{"formula": "C4H10N8O6", "sg": "No. 2", "xc": "r2SCAN+SOC", "SOC-induced valence-band spin splitting [meV]": 0.00, "valence-band linear Rashba/Dresselhaus spin-splitting coefficient [eV Å]": 0.00, "magnitude of the conduction-band spin splitting [meV]": 0.00, "conduction-band spin-splitting coefficient α [eV Å]": 0.00}
{"formula": "Ca2Rb2SbP", "sg": "No. 99", "xc": "r2SCAN+rVV10", "calculated VBM–CBM gap [eV]": 2.0}
{"formula": "Na6ZnO4", "sg": "P63mc", "xc": "r²SCAN", "mean atoms-in-molecules (AIM) basin volume for Na [Å3]": 8.8, "mean atoms-in-molecules (AIM) basin volume for Zn [Å3]": 10.6, "mean atoms-in-molecules (AIM) basin volume for O [Å3]": 19.8}
{"formula": "Rb2GeCl6", "sg": "Fm-3m", "xc": "r2SCAN+rVV10", "conduction-band effective mass [mₑ]": 0.53}
{"formula": "SnGaLa2", "sg": "No. 38", "xc": "r²SCAN", "formation energy from the elements [eV/atom]": -0.8}
{"formula": "Sc2BiTeO8", "sg": "No. 65", "xc": "r²SCAN", "modulus of rigidity (G) [GPa]": 82.2, "Young modulus [GPa]": 213, "Poisson's ratio (μ)": 0.29, "volumetric mass density [g cm⁻³]": 6.08, "incompressibility K [GPa]": 169, "universal anisotropy": 1.4}
{"formula": "AlIr4Y2Si3", "sg": "No. 115", "xc": "r²SCAN", "avg. Bader charge (Y) [e]": 1.83, "avg. Bader charge (Ir) [e]": -2.18, "avg. Bader charge (Al) [e]": 2.02, "avg. Bader charge (Si) [e]": 1.01}
{"formula": "MgPd15In4", "sg": "P4/mmm", "xc": "r²SCAN", "g(EF) [per eV per atom]": 0.77}